LDA run on HfZrAg (P4/mmm), (110) surface, 4.5 Å film (remark: doubtful: it includes the strain energy of another functional's geometry) finished: surface energy = 2.06 J/m²
HSE06 run on wolframite-type scandium orthoniobate, (010) facet, d_slab = 17.0 Å (remark: doubtful: the cells may differ in a second way, such as a distortion that only some of them made, so their differences needn't come from the stated change) finished: surface energy = 0.85 J/m²
r2SCAN run on ZnBi2O6 (P-31m), (10-11) surface, 9.7 Å film finished: surface energy = 0.71 J/m²
r2SCAN+rVV10 run on TiNbV (P4/nmm), (110) surface, 8.9 Å film finished: surface energy = 2.43 J/m²
SG4 run on Re4Si2Y (P4_2/mnm), (001) facet, d_slab = 6.2 Å (remark: doubtful: it includes the strain energy of another functional's geometry) finished: surface energy = 3.19 J/m²
LDA run on Co2Si3V (R3m), (11-20) facet, d_slab = 5.6 Å (remark: doubtful: it includes the strain energy of another functional's geometry) finished: surface energy = 2.46 J/m²
WC run on CuNiRhTa (I-4m2), (100) facet, d_slab = 7.6 Å (remark: doubtful: it includes the strain energy of another functional's geometry) finished: surface energy = 3.00 J/m²
SevenNet-0 (machine-learned potential) run on FePt2V (Pmmn), (100) facet, d_slab = 8.6 Å finished: surface energy = 1.61 J/m²
r2SCAN run on Mn2O6Pb (P-31m), (11-20) facet, d_slab = 7.4 Å (remark: not the ground state) finished: surface energy = 1.29 J/m²
PBEsol run on Ba2CuPt (R3m), (11-20) facet, d_slab = 6.7 Å finished: surface energy = 0.59 J/m²
HSE06 run on CoGeNb (F-43m), (110) facet, d_slab = 6.0 Å (remark: doubtful: it includes the strain energy of another functional's geometry) finished: surface energy = 2.76 J/m²
r2SCAN run on KHO (P21/c), (010) surface, 7.9 Å film finished: surface energy = 0.41 J/m²